Rb2VF4 (space group I4/mmm, no. 139), neutral F vacancy defect (next to 1 V), 28-atom cell, from the pure elements by DFT (LDA) (remark: doubtful: it includes the strain energy of another functional's geometry) -> defect formation energy 6.7 eV
HfRhP (space group P31m, no. 157), neutral Hf-on-Rh antisite defect, 27-atom cell, from the pure elements by hybrid DFT (HSE06) (remark: doubtful: it includes the strain energy of another functional's geometry) -> defect formation energy 1.9 eV
Ga2SbBi (space group P-4m2, no. 115), neutral Bi vacancy defect, 32-atom cell, from the pure elements by DFT (PBEsol) (remark: doubtful) -> defect formation energy 2.0 eV
SnGeS2Se2 (space group P3m1, no. 156), neutral Se-on-Ge antisite defect, 24-atom cell, from the pure elements by rVV10 -> defect formation energy 0.8 eV
MgRh4Zn2Ge (space group P4/mmm, no. 123), neutral Ge vacancy defect, 32-atom cell, from the pure elements by GAM (remark: doubtful: it includes the strain energy of another functional's geometry) -> defect formation energy 5.0 eV
Mg3Pd12Al (space group P4/mmm), neutral Pd vacancy (site 4 of 5), 32-atom cell, from the pure elements by PET-OMat-S (machine-learned potential) -> defect formation energy 1.2 eV
Sc2TaNbO8 (space group P2, no. 3), neutral O vacancy defect (site 4 of 4), 24-atom cell, from the pure elements by DFT (PBEsol) -> defect formation energy 6.7 eV
Sn5Ge7 (space group P3m1, no. 156), neutral Ge vacancy defect (site 7 of 7), 36-atom cell, Sn-rich by MACE-MPA-0 (machine-learned potential) -> defect formation energy 1.4 eV
BaSrSi (space group Pnma, no. 62), neutral Sr vacancy defect, 24-atom cell, from the pure elements by hybrid DFT (HSE06) (remark: doubtful: it includes the strain energy of another functional's geometry) -> defect formation energy 2.5 eV
Sc2C3N6 (space group C2/m), neutral N vacancy (site 2 of 3), 33-atom cell, from the pure elements by hybrid DFT (HSE06) (remark: doubtful: it includes the strain energy of another functional's geometry) -> defect formation energy 3.1 eV
Pt5Pd (space group P4/mmm), neutral Pt vacancy (site 3 of 3), 24-atom cell, Pt-rich by GAM (remark: doubtful: it includes the strain energy of another functional's geometry) -> defect formation energy 1.0 eV
CaMg8Al4 (space group C2/m, no. 12), neutral Ca-on-Mg antisite defect (14-fold site), 26-atom cell, from the pure elements by hybrid DFT (HSE06) (remark: doubtful: it includes the strain energy of another functional's geometry) -> defect formation energy 0.1 eV
perovskite ScCrO3, neutral O vacancy defect (site 2 of 2), 40-atom cell, from the pure elements by r2SCAN+rVV10 (remark: not the ground state; doubtful: it includes the strain energy of another functional's geometry) -> defect formation energy 6.0 eV
CaRuIrSi2 (space group I-4m2, no. 119), neutral Ca vacancy defect, 25-atom cell, from the pure elements by hybrid DFT (HSE06) (remark: doubtful: it includes the strain energy of another functional's geometry) -> defect formation energy 3.8 eV
ScInTe2 (space group R3m), neutral Te vacancy (site 1 of 2), 28-atom cell, from the pure elements by DFT (LDA) (remark: doubtful: it includes the strain energy of another functional's geometry) -> defect formation energy 3.0 eV
MnTe2S6 (space group C2/m), neutral S vacancy (next to 1 Mn), 27-atom cell, from the pure elements by rVV10 -> defect formation energy 1.1 eV
Cr2TiHf2N5 (space group R-3m, no. 166), neutral Ti vacancy defect, 40-atom cell, from the pure elements by MACE-MPA-0 (machine-learned potential) -> defect formation energy 2.6 eV
BaNi4Au8 (space group I4/mmm), neutral Ni interstitial, 26-atom cell, from the pure elements by hybrid DFT (HSE06) (remark: doubtful: it includes the strain energy of another functional's geometry) -> defect formation energy 2.4 eV
Zr8N7 (space group C2/m, no. 12), neutral interstitial N, 30-atom cell, Zr-rich by DFT (PBEsol) -> defect formation energy 0.7 eV
ScZr4 (space group C2/m), neutral Zr interstitial, 30-atom cell, Sc-rich by DFT (r2SCAN) -> defect formation energy 2.4 eV
ScNbRuRh (space group F-43m, no. 216), neutral Ru-on-Sc antisite defect, 32-atom cell, from the pure elements by vdW-DF2 (remark: doubtful: it includes the strain energy of another functional's geometry) -> defect formation energy 1.4 eV
Ca3Ni2Ga3 (space group P-1, no. 2), neutral Ga-on-Ni antisite defect, 32-atom cell, from the pure elements by r2SCAN+rVV10 -> defect formation energy 0.0 eV
HfZrW2C4 (space group C2/m), neutral Zr-on-W antisite, 32-atom cell, from the pure elements by r2SCAN+SOC (remark: doubtful: it includes the strain energy of another functional's geometry) -> defect formation energy -2.0 eV
W2S3Te (space group P2/m), neutral Te-on-W antisite (next to 5 S and 1 Te), 24-atom cell, from the pure elements by DFT (LDA) (remark: doubtful: it includes the strain energy of another functional's geometry) -> defect formation energy 5.2 eV
V2WSi6 (space group C222, no. 21), neutral W vacancy defect, 36-atom cell, from the pure elements by DFT (LDA) (remark: doubtful: it includes the strain energy of another functional's geometry) -> defect formation energy 3.0 eV
TaNbSi3C5 (space group P3m1, no. 156), neutral Ta-on-Nb antisite defect, 40-atom cell, from the pure elements by DFT (r2SCAN) -> defect formation energy -0.2 eV
Zr4MoIn3 (space group P4/mmm, no. 123), neutral Mo-on-Zr antisite defect (12-fold site), 32-atom cell, from the pure elements by OFR2 (remark: doubtful: it includes the strain energy of another functional's geometry) -> defect formation energy 2.1 eV
Rh2InSi (space group P4/mmm, no. 123), neutral Rh vacancy defect, 32-atom cell, from the pure elements by AM05 (remark: doubtful: it includes the strain energy of another functional's geometry) -> defect formation energy 1.9 eV
La2Pd4Ga3Si (space group C222, no. 21), neutral Ga vacancy defect (5-fold site), 30-atom cell, from the pure elements by PET-OMat-S (machine-learned potential) -> defect formation energy 1.8 eV
Hf2ZrTaFe8 (space group P3m1, no. 156), neutral Hf vacancy defect (next to 12 Fe, 3 Hf and 1 Ta), 36-atom cell, from the pure elements by DFT (PBEsol) -> defect formation energy 3.2 eV
HfPd6Zn5 (space group Cmmm, no. 65), neutral Zn-on-Pd antisite defect (next to 2 Hf, 4 Pd and 6 Zn), 36-atom cell, from the pure elements by r2SCAN+SOC (remark: doubtful: it includes the strain energy of another functional's geometry) -> defect formation energy 1.5 eV
ZrTa3C4 (space group R-3m, no. 166), neutral Ta vacancy defect (site 1 of 2), 32-atom cell, from the pure elements by DFT (r2SCAN) -> defect formation energy 5.3 eV